Computed values

[PBEsol] D022 TaGa3 (remark: doubtful: it includes the strain energy of another functional's geometry): ΔE_f = -0.23 eV per atom
[PBEsol] AlInB2Sb4 (P-4m2), superlattice with a 2 + 2 repeat: ΔE_f = 0.36 eV per atom